Relaxed structures from a DFT study of these cases:
- HfCl4 adsorbed on a full inhibitor layer of aniline (bound by aniline → C6H6N* + ½ H2; 2.7 per nm²) on bare W(110)
- the reaction [C6H6N]* + HfCl4 → Cl* + [C6H6N]HfCl3* at a full inhibitor layer of aniline (bound by aniline → C6H6N* + ½ H2; 2.7 per nm²) on bare W(110)
- the reaction HfCl4 → HfCl3* + Cl* at a full inhibitor layer of aniline (bound by aniline → C6H6N* + ½ H2; 2.7 per nm²) on bare W(110)
- HfCl4 adsorbed on a full inhibitor layer of aniline (bound by aniline → C6H6N* + ½ H2; 2.7 per nm²), less one molecule per cell, on bare W(110)
- the reaction [C6H5N]H* + HfCl4 → [C6H5N]HfCl3* + HCl at a full inhibitor layer of aniline (bound by aniline → C6H6N* + ½ H2; 2.7 per nm²), less one molecule per cell, on bare W(110)

They can include metastable forms and reference structures, such as a clean host or a free molecule. Learned potentials proposed many of the starting structures, and made any amorphous part.

A slab (C24Cl4H24HfN4W84), relaxed in r2SCAN+rVV10 with the first 42 atoms held:
141
Lattice="12.9382 0 0 -5.9863 11.47 0 0 0 27.5" pbc="T T F"
W 3.862 0.273 6
W 11.586 0.819 6
W 6.373 1.365 6
W 1.159 1.912 6
W 8.883 2.458 6
W 3.669 3.004 6
W -1.545 3.55 6
W 6.179 4.096 6
W 0.965 4.643 6
W 8.69 5.189 6
W 3.476 5.735 6
W -1.738 6.281 6
W 5.986 6.827 6
W 0.772 7.374 6
W 8.497 7.92 6
W 3.283 8.466 6
W -1.931 9.012 6
W 5.793 9.558 6
W 0.579 10.104 6
W -4.635 10.651 6
W 3.09 11.197 6
W 0 0 8.235
W 7.724 0.546 8.235
W 2.51 1.092 8.235
W 10.235 1.639 8.235
W 5.021 2.185 8.235
W -0.193 2.731 8.235
W 7.531 3.277 8.235
W 2.317 3.823 8.235
W 10.042 4.37 8.235
W 4.828 4.916 8.235
W -0.386 5.462 8.235
W 7.338 6.008 8.235
W 2.124 6.554 8.235
W -3.09 7.101 8.235
W 4.635 7.647 8.235
W -0.579 8.193 8.235
W 7.145 8.739 8.235
W 1.931 9.285 8.235
W -3.283 9.832 8.235
W 4.441 10.378 8.235
W -0.772 10.924 8.235
W 3.87 0.272 10.439
W -1.546 3.556 10.449
W 0.759 7.402 10.433
W 3.287 8.456 10.442
W 0.594 10.111 10.44
W 3.106 11.18 10.441
W 11.594 0.838 10.453
W 6.365 1.354 10.483
W 1.154 1.917 10.521
W 8.887 2.458 10.487
W 3.637 3.013 10.472
W 6.199 4.074 10.457
W 0.964 4.649 10.496
W 8.696 5.181 10.479
W 3.46 5.746 10.485
W -1.753 6.29 10.479
W 5.995 6.818 10.461
W 8.491 7.918 10.49
W -1.936 9.019 10.481
W 5.804 9.553 10.515
W -4.629 10.649 10.5
W 10.284 1.709 12.587
W 5.015 2.166 12.643
W 4.848 4.868 12.632
W -0.389 5.52 12.564
W 7.296 5.993 12.648
W -0.609 8.251 12.632
W -3.297 9.796 12.642
W 4.416 10.416 12.585
W 7.868 0.517 12.678
W 2.626 1.065 12.688
W -0.168 2.768 12.681
W 7.506 3.263 12.709
W 9.991 4.364 12.673
W 2.068 6.57 12.656
W -3.042 7.105 12.717
W 4.614 7.638 12.71
W 7.099 8.721 12.706
W 1.921 9.253 12.662
W -0.715 10.927 12.683
W 12.799 0.008 12.804
W 2.284 3.906 12.854
N 6.24 2.133 14.343
N 2.668 5.566 14.408
N 1.016 3.122 14.456
N 9.958 5.695 14.45
C 6.543 0.731 14.563
C 4.04 5.995 14.579
C -5.072 10.372 14.614
C -3.727 11.045 14.58
C 1.031 1.719 14.675
C -0.033 9.795 14.712
C 2.359 10.478 14.743
C 2.305 1.036 14.809
C 4.999 4.931 14.816
C 6.41 5.304 14.841
C 5.784 7.722 14.832
C 1.39 9.41 14.829
C -0.476 11.192 14.815
H 8.667 1.208 14.873
H 9.065 5.469 14.877
C 6.82 6.678 14.871
C 4.38 7.375 14.88
C 7.917 0.411 14.993
C -0.208 1.064 14.979
H 7.904 9.35 14.999
C 6.697 11.125 15.035
H -0.782 7.128 15.055
H 3.369 10.248 15.092
H -2.946 10.497 15.114
H 6.06 2.65 15.202
H 0.617 3.666 15.219
H -0.734 9.095 15.169
H 11.884 1.658 15.301
H 7.084 4.587 15.302
H 2.128 5.505 15.27
H 6.023 8.649 15.338
H 4.656 4.075 15.389
C -1.98 5.395 15.414
H 7.728 6.915 15.419
H 3.671 8.011 15.396
H -1.326 11.446 15.439
H 3.02 1.453 15.513
H 1.614 8.551 15.453
H 5.856 10.629 15.496
C -0.856 6.203 15.611
H 9.929 3.636 16.099
C -2.137 4.268 16.239
C 0.086 5.89 16.594
H 0.911 6.573 16.772
Cl 10.313 0.436 17.161
C -1.199 3.958 17.21
Cl 6.97 2.771 17.341
C -0.072 4.765 17.391
Hf 8.004 0.667 17.571
H -1.349 3.085 17.834
Cl 0.648 10.276 17.832
H 0.648 4.534 18.166
Cl 8.384 0.986 19.859

A slab (C24Cl4H24HfN4W84), relaxed in r2SCAN+rVV10 with the first 42 atoms held:
141
Lattice="12.9382 0 0 -5.9863 11.47 0 0 0 27.5" pbc="T T F"
W 3.862 0.273 6
W 11.586 0.819 6
W 6.373 1.365 6
W 1.159 1.912 6
W 8.883 2.458 6
W 3.669 3.004 6
W -1.545 3.55 6
W 6.179 4.096 6
W 0.965 4.643 6
W 8.69 5.189 6
W 3.476 5.735 6
W -1.738 6.281 6
W 5.986 6.827 6
W 0.772 7.374 6
W 8.497 7.92 6
W 3.283 8.466 6
W -1.931 9.012 6
W 5.793 9.558 6
W 0.579 10.104 6
W -4.635 10.651 6
W 3.09 11.197 6
W 0 0 8.235
W 7.724 0.546 8.235
W 2.51 1.092 8.235
W 10.235 1.639 8.235
W 5.021 2.185 8.235
W -0.193 2.731 8.235
W 7.531 3.277 8.235
W 2.317 3.823 8.235
W 10.042 4.37 8.235
W 4.828 4.916 8.235
W -0.386 5.462 8.235
W 7.338 6.008 8.235
W 2.124 6.554 8.235
W -3.09 7.101 8.235
W 4.635 7.647 8.235
W -0.579 8.193 8.235
W 7.145 8.739 8.235
W 1.931 9.285 8.235
W -3.283 9.832 8.235
W 4.441 10.378 8.235
W -0.772 10.924 8.235
W 3.87 0.272 10.439
W -1.546 3.557 10.449
W 0.759 7.402 10.433
W 3.288 8.454 10.441
W 0.594 10.111 10.44
W 3.106 11.18 10.441
W 11.593 0.838 10.453
W 6.365 1.354 10.484
W 1.154 1.918 10.52
W 8.887 2.458 10.487
W 3.637 3.013 10.472
W 6.199 4.074 10.457
W 0.964 4.649 10.495
W 8.696 5.182 10.479
W 3.46 5.746 10.485
W -1.753 6.29 10.48
W 5.996 6.818 10.46
W 8.492 7.918 10.491
W -1.935 9.019 10.482
W 5.803 9.553 10.514
W -4.629 10.649 10.5
W 10.283 1.709 12.587
W 5.016 2.166 12.644
W 4.847 4.867 12.631
W -0.389 5.52 12.564
W 7.295 5.993 12.649
W -0.607 8.251 12.635
W -3.297 9.796 12.64
W 4.415 10.416 12.586
W 7.866 0.517 12.678
W 2.625 1.066 12.687
W -0.17 2.768 12.68
W 7.506 3.263 12.71
W 9.99 4.363 12.672
W 2.068 6.568 12.656
W -3.04 7.106 12.717
W 4.614 7.638 12.709
W 7.098 8.72 12.706
W 1.922 9.252 12.659
W -0.715 10.927 12.682
W 12.799 0.009 12.801
W 2.283 3.905 12.854
N 6.24 2.134 14.346
N 2.67 5.564 14.408
N 9.96 5.693 14.45
N 1.013 3.12 14.456
C 6.542 0.732 14.566
C 4.042 5.994 14.578
C -5.074 10.371 14.612
C -3.73 11.046 14.578
C 1.027 1.718 14.676
C -0.04 9.797 14.712
C 2.356 10.474 14.736
C 2.302 1.036 14.808
C 5.003 4.932 14.813
C 6.415 5.309 14.839
C 5.781 7.725 14.835
C 1.384 9.408 14.823
C -0.478 11.194 14.816
H 8.668 1.203 14.879
H 9.066 5.466 14.877
C 6.82 6.684 14.871
C 4.379 7.374 14.881
C 7.916 0.408 14.992
C -0.211 1.062 14.979
H 7.903 9.35 14.999
C 6.695 11.123 15.033
H -0.784 7.131 15.061
H 3.366 10.242 15.085
H -2.948 10.497 15.109
H 6.063 2.652 15.205
H 0.613 3.666 15.218
H -0.74 9.1 15.174
H 11.879 1.655 15.298
H 7.089 4.596 15.305
H 2.132 5.502 15.271
H 6.018 8.653 15.34
H 4.662 4.077 15.389
C -1.978 5.394 15.413
H 7.729 6.923 15.415
H 3.667 8.01 15.392
H -1.327 11.451 15.439
H 3.017 1.454 15.511
H 1.606 8.552 15.452
H 5.853 10.626 15.491
C -0.856 6.203 15.612
H 9.933 3.631 16.092
C -2.133 4.263 16.235
C 0.088 5.887 16.594
H 0.912 6.57 16.773
Cl 10.319 0.409 17.165
C -1.194 3.951 17.204
Cl 7.022 2.789 17.333
C -0.068 4.759 17.386
Hf 8.014 0.666 17.57
H -1.343 3.076 17.825
Cl 0.635 10.29 17.828
H 0.654 4.525 18.159
Cl 8.389 0.979 19.86

A slab (C24Cl4H24HfN4W84), relaxed in r2SCAN+rVV10 with the first 42 atoms held:
141
Lattice="12.9382 0 0 -5.9863 11.47 0 0 0 27.5" pbc="T T F"
W 3.862 0.273 6
W 11.586 0.819 6
W 6.373 1.365 6
W 1.159 1.912 6
W 8.883 2.458 6
W 3.669 3.004 6
W -1.545 3.55 6
W 6.179 4.096 6
W 0.965 4.643 6
W 8.69 5.189 6
W 3.476 5.735 6
W -1.738 6.281 6
W 5.986 6.827 6
W 0.772 7.374 6
W 8.497 7.92 6
W 3.283 8.466 6
W -1.931 9.012 6
W 5.793 9.558 6
W 0.579 10.104 6
W -4.635 10.651 6
W 3.09 11.197 6
W 0 0 8.235
W 7.724 0.546 8.235
W 2.51 1.092 8.235
W 10.235 1.639 8.235
W 5.021 2.185 8.235
W -0.193 2.731 8.235
W 7.531 3.277 8.235
W 2.317 3.823 8.235
W 10.042 4.37 8.235
W 4.828 4.916 8.235
W -0.386 5.462 8.235
W 7.338 6.008 8.235
W 2.124 6.554 8.235
W -3.09 7.101 8.235
W 4.635 7.647 8.235
W -0.579 8.193 8.235
W 7.145 8.739 8.235
W 1.931 9.285 8.235
W -3.283 9.832 8.235
W 4.441 10.378 8.235
W -0.772 10.924 8.235
W 3.872 0.281 10.45
W 6.203 4.081 10.445
W 0.769 7.399 10.433
W 3.282 8.457 10.447
W 0.587 10.109 10.437
W 11.592 0.836 10.457
W 6.365 1.346 10.467
W 1.158 1.912 10.535
W 8.891 2.465 10.477
W 3.665 3.002 10.521
W -1.554 3.55 10.46
W 0.972 4.641 10.49
W 8.704 5.206 10.469
W 3.466 5.739 10.491
W -1.754 6.271 10.467
W 5.986 6.824 10.464
W 8.481 7.921 10.474
W -1.936 9.011 10.451
W 5.794 9.563 10.515
W -4.632 10.656 10.489
W 3.1 11.186 10.462
W 7.545 3.322 12.548
W 10.226 1.693 12.603
W -0.379 5.498 12.564
W 2.088 6.55 12.649
W -0.594 8.171 12.596
W -3.291 9.791 12.606
W 4.391 10.428 12.616
W 7.749 0.565 12.699
W 2.625 1.04 12.725
W 5.101 2.134 12.741
W -0.15 2.772 12.669
W 4.887 4.822 12.652
W 7.287 6.04 12.676
W -3.067 7.14 12.662
W 4.618 7.642 12.726
W 7.062 8.755 12.681
W 1.921 9.264 12.697
W -0.758 10.875 12.65
W 12.793 0.032 12.828
W 10.061 4.425 12.783
W 2.274 3.879 12.873
N 2.619 5.554 14.414
N -2.977 5.928 14.432
N 1.016 3.021 14.458
C 6.159 0.469 14.555
C 1.011 1.605 14.635
C 4.001 5.936 14.584
C 0.164 9.458 14.558
C -5.157 10.308 14.574
C -3.79 10.938 14.56
C 2.332 10.628 14.729
C 2.287 0.922 14.832
Cl 9.936 2.908 14.839
C 4.9 4.819 14.816
C 6.321 5.108 14.785
C 5.833 7.555 14.842
C 1.601 9.382 14.838
C -0.582 10.704 14.793
C 7.621 0.45 14.921
H 8.191 1.392 14.9
N 5.546 1.738 14.931
H 9.062 5.807 14.886
C 6.821 6.458 14.875
C 4.414 7.293 14.896
H -0.391 8.558 14.881
H 7.81 9.255 14.878
C -0.229 0.986 15.02
H -0.642 4.817 14.982
H 4.553 1.573 15.127
H -3.049 10.346 15.103
H 3.36 10.626 15.103
C 6.644 11.057 15.073
H 6.964 4.317 15.166
H 0.695 3.533 15.277
H 2.056 5.611 15.259
H 11.887 1.605 15.353
H 4.533 3.968 15.377
C -2.056 6.333 15.438
H 3.752 7.966 15.424
H 6.127 8.461 15.358
H 7.663 6.621 15.545
H 1.951 8.598 15.499
H 5.788 10.558 15.509
H -1.423 10.717 15.479
C -0.832 5.692 15.61
H 2.872 1.261 15.686
H -3.344 7.892 16.159
C -2.393 7.386 16.298
C 0.035 6.089 16.627
Hf 6.472 1.181 16.84
H 0.952 5.539 16.815
C -1.513 7.802 17.286
C -0.291 7.154 17.456
Cl 7.674 2.999 17.633
Cl 4.342 1.31 17.876
H -1.777 8.633 17.93
Cl 1.25 10.716 17.946
H 0.388 7.471 18.237

A slab (C24Cl4H24HfN4W84), relaxed in r2SCAN+rVV10 with the first 42 atoms held:
141
Lattice="12.9382 0 0 -5.9863 11.47 0 0 0 27.5" pbc="T T F"
W 3.862 0.273 6
W 11.586 0.819 6
W 6.373 1.365 6
W 1.159 1.912 6
W 8.883 2.458 6
W 3.669 3.004 6
W -1.545 3.55 6
W 6.179 4.096 6
W 0.965 4.643 6
W 8.69 5.189 6
W 3.476 5.735 6
W -1.738 6.281 6
W 5.986 6.827 6
W 0.772 7.374 6
W 8.497 7.92 6
W 3.283 8.466 6
W -1.931 9.012 6
W 5.793 9.558 6
W 0.579 10.104 6
W -4.635 10.651 6
W 3.09 11.197 6
W 0 0 8.235
W 7.724 0.546 8.235
W 2.51 1.092 8.235
W 10.235 1.639 8.235
W 5.021 2.185 8.235
W -0.193 2.731 8.235
W 7.531 3.277 8.235
W 2.317 3.823 8.235
W 10.042 4.37 8.235
W 4.828 4.916 8.235
W -0.386 5.462 8.235
W 7.338 6.008 8.235
W 2.124 6.554 8.235
W -3.09 7.101 8.235
W 4.635 7.647 8.235
W -0.579 8.193 8.235
W 7.145 8.739 8.235
W 1.931 9.285 8.235
W -3.283 9.832 8.235
W 4.441 10.378 8.235
W -0.772 10.924 8.235
W 3.872 0.281 10.449
W 6.203 4.081 10.445
W 0.769 7.4 10.434
W 3.281 8.458 10.448
W 0.586 10.11 10.437
W 11.591 0.836 10.456
W 6.365 1.347 10.467
W 1.158 1.911 10.535
W 8.892 2.465 10.476
W 3.664 3.002 10.52
W -1.553 3.55 10.46
W 0.973 4.641 10.491
W 8.704 5.205 10.468
W 3.466 5.74 10.491
W -1.754 6.271 10.466
W 5.986 6.824 10.463
W 8.482 7.921 10.474
W -1.936 9.011 10.45
W 5.794 9.563 10.516
W -4.632 10.656 10.488
W 3.099 11.186 10.463
W 7.545 3.322 12.549
W 10.225 1.691 12.604
W -0.379 5.5 12.563
W 2.087 6.552 12.649
W -0.595 8.172 12.596
W -3.292 9.791 12.605
W 4.391 10.427 12.616
W -0.759 10.875 12.649
W 7.747 0.567 12.701
W 2.623 1.04 12.725
W 5.1 2.135 12.741
W -0.152 2.773 12.669
W 4.887 4.822 12.652
W 7.288 6.038 12.673
W -3.067 7.139 12.661
W 4.617 7.642 12.727
W 7.062 8.755 12.681
W 1.919 9.265 12.699
W 12.793 0.033 12.824
W 10.062 4.424 12.782
W 2.273 3.88 12.873
N 2.618 5.554 14.414
N -2.978 5.925 14.431
N 1.013 3.022 14.458
C 6.156 0.471 14.554
C 1.008 1.606 14.633
C 4 5.936 14.583
C 0.162 9.46 14.558
C -5.161 10.308 14.576
C -3.794 10.938 14.559
C 2.328 10.63 14.732
C 2.284 0.922 14.831
Cl 9.934 2.907 14.838
C 4.9 4.82 14.817
C 6.321 5.108 14.783
C 5.832 7.555 14.842
C 1.599 9.383 14.84
C -0.585 10.705 14.793
C 7.618 0.452 14.923
H 8.187 1.394 14.894
N 5.542 1.74 14.931
H 9.06 5.806 14.884
C 6.821 6.459 14.871
C 4.413 7.295 14.894
H -0.394 8.56 14.88
H 7.807 9.256 14.881
C -0.233 0.987 15.018
H -0.634 4.825 14.977
H 4.55 1.573 15.128
H -3.053 10.346 15.102
H 3.355 10.628 15.106
C 6.639 11.058 15.071
H 6.963 4.316 15.164
H 0.695 3.532 15.28
H 2.054 5.613 15.259
H 11.883 1.607 15.35
H 4.533 3.969 15.378
C -2.059 6.332 15.437
H 3.751 7.968 15.425
H 6.127 8.459 15.36
H 7.663 6.621 15.541
H 1.947 8.6 15.502
H 5.782 10.56 15.507
H -1.427 10.719 15.478
C -0.83 5.697 15.606
H 2.867 1.262 15.686
H -3.353 7.885 16.16
C -2.399 7.384 16.297
C 0.034 6.097 16.625
Hf 6.469 1.188 16.84
H 0.954 5.551 16.812
C -1.522 7.801 17.287
C -0.297 7.159 17.456
Cl 7.677 3.002 17.633
Cl 4.339 1.329 17.875
H -1.79 8.63 17.932
Cl 1.237 10.72 17.948
H 0.381 7.478 18.237

A slab (C18Cl4H18HfN3W84), relaxed in r2SCAN+rVV10 with the first 42 atoms held:
128
Lattice="12.9382 0 0 -5.9863 11.47 0 0 0 27.5" pbc="T T F"
W 3.862 0.273 6
W 11.586 0.819 6
W 6.373 1.365 6
W 1.159 1.912 6
W 8.883 2.458 6
W 3.669 3.004 6
W -1.545 3.55 6
W 6.179 4.096 6
W 0.965 4.643 6
W 8.69 5.189 6
W 3.476 5.735 6
W -1.738 6.281 6
W 5.986 6.827 6
W 0.772 7.374 6
W 8.497 7.92 6
W 3.283 8.466 6
W -1.931 9.012 6
W 5.793 9.558 6
W 0.579 10.104 6
W -4.635 10.651 6
W 3.09 11.197 6
W 0 0 8.235
W 7.724 0.546 8.235
W 2.51 1.092 8.235
W 10.235 1.639 8.235
W 5.021 2.185 8.235
W -0.193 2.731 8.235
W 7.531 3.277 8.235
W 2.317 3.823 8.235
W 10.042 4.37 8.235
W 4.828 4.916 8.235
W -0.386 5.462 8.235
W 7.338 6.008 8.235
W 2.124 6.554 8.235
W -3.09 7.101 8.235
W 4.635 7.647 8.235
W -0.579 8.193 8.235
W 7.145 8.739 8.235
W 1.931 9.285 8.235
W -3.283 9.832 8.235
W 4.441 10.378 8.235
W -0.772 10.924 8.235
W 3.874 0.272 10.436
W 0.754 7.397 10.44
W 3.285 8.448 10.443
W 0.588 10.107 10.431
W 3.119 11.175 10.431
W 11.592 0.833 10.457
W 6.357 1.36 10.465
W 1.151 1.918 10.526
W 8.883 2.457 10.483
W 3.641 3.011 10.476
W -1.55 3.546 10.45
W 6.204 4.081 10.469
W 0.962 4.65 10.491
W 8.692 5.192 10.474
W 3.46 5.744 10.481
W -1.754 6.277 10.483
W 5.997 6.817 10.467
W 8.491 7.909 10.491
W -1.929 9.022 10.479
W 5.808 9.55 10.514
W -4.627 10.654 10.498
W 7.847 0.513 12.622
W 10.257 1.671 12.614
W 4.852 4.86 12.635
W -0.43 5.511 12.616
W -0.591 8.212 12.617
W -3.288 9.845 12.613
W 4.405 10.409 12.593
W 2.637 1.069 12.703
W 5.017 2.153 12.657
W -0.155 2.77 12.67
W 7.483 3.252 12.679
W 10.047 4.373 12.675
W 7.33 5.998 12.719
W 2.054 6.554 12.654
W -3.126 7.134 12.73
W 4.629 7.625 12.714
W 7.081 8.74 12.686
W 1.935 9.244 12.66
W -0.689 10.916 12.696
W 12.802 0.019 12.818
W 2.281 3.901 12.837
N 6.218 2.078 14.373
N 1.028 3.096 14.438
N 2.65 5.562 14.396
C 6.553 0.672 14.546
C 4.021 5.976 14.58
C -5.074 10.368 14.611
C -3.724 11.035 14.58
C 1.045 1.697 14.666
C 0.06 9.731 14.719
C 2.421 10.494 14.717
C 7.969 0.418 14.777
C 2.318 1.022 14.817
C 4.956 4.888 14.815
C 5.792 7.66 14.848
C 1.491 9.403 14.836
C -0.429 11.106 14.837
Cl 9.977 3.084 14.915
C 6.367 5.236 14.884
C 6.796 6.593 14.927
C 4.383 7.348 14.885
C -0.193 1.048 14.993
H 7.897 9.334 14.964
H -0.602 8.97 15.135
H 3.442 10.32 15.076
H -2.946 10.494 15.119
C 6.706 11.114 15.063
H 6.073 2.589 15.243
H 0.661 3.66 15.203
H 2.084 5.54 15.244
Hf -2.291 5.561 15.215
H 11.91 1.647 15.329
H 7.046 4.513 15.326
Cl -2.946 7.891 15.262
H 6.055 8.589 15.34
H 8.533 1.129 15.365
H 4.579 4.027 15.358
H 3.682 8.003 15.384
H 1.749 8.54 15.44
H 3.027 1.434 15.531
H 7.687 6.807 15.499
H 5.861 10.615 15.517
H -1.282 11.34 15.465
Cl -0.118 5.615 16.204
Cl 9.2 5.239 17.111

A slab (C18Cl4H18HfN3W84), relaxed in r2SCAN+rVV10 with the first 42 atoms held:
128
Lattice="12.9382 0 0 -5.9863 11.47 0 0 0 27.5" pbc="T T F"
W 3.862 0.273 6
W 11.586 0.819 6
W 6.373 1.365 6
W 1.159 1.912 6
W 8.883 2.458 6
W 3.669 3.004 6
W -1.545 3.55 6
W 6.179 4.096 6
W 0.965 4.643 6
W 8.69 5.189 6
W 3.476 5.735 6
W -1.738 6.281 6
W 5.986 6.827 6
W 0.772 7.374 6
W 8.497 7.92 6
W 3.283 8.466 6
W -1.931 9.012 6
W 5.793 9.558 6
W 0.579 10.104 6
W -4.635 10.651 6
W 3.09 11.197 6
W 0 0 8.235
W 7.724 0.546 8.235
W 2.51 1.092 8.235
W 10.235 1.639 8.235
W 5.021 2.185 8.235
W -0.193 2.731 8.235
W 7.531 3.277 8.235
W 2.317 3.823 8.235
W 10.042 4.37 8.235
W 4.828 4.916 8.235
W -0.386 5.462 8.235
W 7.338 6.008 8.235
W 2.124 6.554 8.235
W -3.09 7.101 8.235
W 4.635 7.647 8.235
W -0.579 8.193 8.235
W 7.145 8.739 8.235
W 1.931 9.285 8.235
W -3.283 9.832 8.235
W 4.441 10.378 8.235
W -0.772 10.924 8.235
W 3.872 0.273 10.439
W 3.286 8.449 10.442
W 0.59 10.104 10.433
W 3.123 11.177 10.431
W 11.596 0.829 10.455
W 6.359 1.363 10.463
W 1.151 1.922 10.525
W 8.885 2.452 10.481
W 3.642 3.012 10.479
W -1.549 3.566 10.469
W 6.205 4.083 10.477
W 0.963 4.651 10.502
W 8.684 5.18 10.463
W 3.462 5.745 10.481
W -1.744 6.278 10.458
W 6 6.814 10.468
W 0.748 7.389 10.454
W 8.479 7.918 10.468
W -1.925 9.026 10.473
W 5.803 9.552 10.513
W -4.627 10.655 10.493
W 7.858 0.516 12.619
W 10.253 1.675 12.636
W 10.039 4.386 12.642
W 4.856 4.864 12.635
W 2.079 6.566 12.641
W -3.131 7.134 12.626
W -0.646 8.239 12.645
W -3.287 9.819 12.634
W 4.409 10.414 12.588
W 2.643 1.059 12.703
W 5.021 2.156 12.665
W -0.156 2.772 12.656
W 7.485 3.25 12.69
W -0.438 5.542 12.699
W 4.633 7.625 12.715
W 7.103 8.731 12.691
W 1.922 9.237 12.658
W -0.681 10.936 12.693
W 12.825 0.023 12.801
W 2.287 3.901 12.836
W 7.353 6.015 12.753
N 6.221 2.09 14.382
N 1.037 3.037 14.421
N 2.659 5.559 14.393
C 6.556 0.683 14.548
C 1.082 1.631 14.63
C 4.027 5.976 14.575
C -5 10.306 14.616
C -3.661 10.994 14.579
C 0.065 9.738 14.685
C 2.423 10.504 14.707
C 7.97 0.426 14.773
C 2.368 0.98 14.821
Cl 10.104 3.014 14.77
C 4.962 4.895 14.828
C 5.786 7.67 14.85
C 1.494 9.41 14.826
C -0.426 11.115 14.829
C 6.364 5.244 14.926
C 4.379 7.354 14.879
C -0.143 0.971 14.997
C 6.785 6.602 14.959
H 7.997 9.283 14.995
H -0.611 8.98 15.092
H 3.447 10.332 15.059
H -2.881 10.435 15.098
C 6.777 11.045 15.065
H 0.655 3.569 15.201
Hf -2.598 6.248 15.19
H 8.545 1.146 15.342
H 11.96 1.565 15.341
H 6.072 2.595 15.255
H 4.578 4.022 15.346
H 2.112 5.54 15.252
H 6.048 8.599 15.34
H 7.043 4.525 15.372
Cl -0.273 5.68 15.38
H 3.672 8.001 15.381
H 1.747 8.556 15.447
H 3.053 1.402 15.55
H 5.932 10.537 15.509
H -1.272 11.335 15.469
H 7.64 6.829 15.582
Cl -2.63 8.267 16.457
Cl 9.098 5.122 16.899

A slab (C18Cl4H18HfN3W84), relaxed in r2SCAN+rVV10 with the first 42 atoms held:
128
Lattice="12.9382 0 0 -5.9863 11.47 0 0 0 27.5" pbc="T T F"
W 3.862 0.273 6
W 11.586 0.819 6
W 6.373 1.365 6
W 1.159 1.912 6
W 8.883 2.458 6
W 3.669 3.004 6
W -1.545 3.55 6
W 6.179 4.096 6
W 0.965 4.643 6
W 8.69 5.189 6
W 3.476 5.735 6
W -1.738 6.281 6
W 5.986 6.827 6
W 0.772 7.374 6
W 8.497 7.92 6
W 3.283 8.466 6
W -1.931 9.012 6
W 5.793 9.558 6
W 0.579 10.104 6
W -4.635 10.651 6
W 3.09 11.197 6
W 0 0 8.235
W 7.724 0.546 8.235
W 2.51 1.092 8.235
W 10.235 1.639 8.235
W 5.021 2.185 8.235
W -0.193 2.731 8.235
W 7.531 3.277 8.235
W 2.317 3.823 8.235
W 10.042 4.37 8.235
W 4.828 4.916 8.235
W -0.386 5.462 8.235
W 7.338 6.008 8.235
W 2.124 6.554 8.235
W -3.09 7.101 8.235
W 4.635 7.647 8.235
W -0.579 8.193 8.235
W 7.145 8.739 8.235
W 1.931 9.285 8.235
W -3.283 9.832 8.235
W 4.441 10.378 8.235
W -0.772 10.924 8.235
W 3.862 0.266 10.449
W 6.195 4.083 10.443
W 3.286 8.453 10.442
W 3.115 11.176 10.408
W 11.591 0.853 10.465
W 6.347 1.359 10.455
W 1.147 1.905 10.493
W 8.89 2.466 10.476
W 3.648 2.995 10.464
W -1.557 3.563 10.467
W 0.954 4.632 10.491
W 8.686 5.184 10.466
W 3.467 5.746 10.504
W -1.739 6.292 10.494
W 6.004 6.824 10.499
W 0.776 7.38 10.491
W 8.502 7.923 10.472
W -1.907 9.027 10.463
W 5.805 9.551 10.493
W 0.584 10.089 10.455
W -4.625 10.657 10.484
W 7.834 0.518 12.55
W 5.018 2.169 12.639
W -0.444 5.453 12.63
W 7.291 6.014 12.646
W -3.136 7.13 12.578
W 4.393 10.421 12.558
W 12.829 0.009 12.675
W 2.55 1.093 12.742
W 10.235 1.739 12.675
W 7.509 3.26 12.654
W 2.312 3.789 12.677
W 9.948 4.386 12.732
W 4.883 4.86 12.656
W 2.192 6.518 12.686
W -0.574 8.258 12.713
W 1.917 9.269 12.669
W -3.296 9.85 12.651
W -0.712 10.927 12.723
W -0.182 2.788 12.768
W 4.624 7.744 12.755
W 7.177 8.798 12.755
N 6.361 2.291 14.316
N 2.305 5.048 14.405
C 6.675 0.905 14.546
C 8.066 0.563 14.704
C 6.019 5.598 14.683
C 3.549 5.655 14.681
Cl -0.442 6.851 14.733
C -4.451 9.773 14.729
C 7.081 10.172 14.74
C 2.403 10.608 14.681
C -3.455 10.868 14.701
C 0.721 1.11 14.809
C 4.739 4.892 14.834
C 3.539 7.086 14.817
C 6.021 7.077 14.761
C 12.692 0.083 14.908
C 2.151 0.821 14.878
C 1.39 9.592 14.86
C -0.018 10.033 14.876
C -0.355 11.429 14.878
N 0.299 2.445 14.951
C 4.777 7.784 14.982
H 3.409 10.373 15.043
H 1.576 5.21 15.102
Cl 9.616 5.338 15.147
H 8.728 1.262 15.197
H 6.154 2.812 15.168
H 1.105 3.001 15.228
H 6.861 5.103 15.167
H 2.639 7.527 15.22
H 6.9 7.514 15.227
H 6.378 9.497 15.205
H -2.555 10.591 15.234
H 11.722 0.328 15.316
Hf -1.5 3.577 15.269
H 4.668 3.942 15.348
H 4.765 0.332 15.408
H -4.178 8.93 15.357
H -0.71 9.377 15.392
H 4.778 8.709 15.542
H 2.705 1.394 15.622
H 1.609 8.784 15.551
Cl 10.333 2.017 16.669
Cl -0.2 4.672 16.987
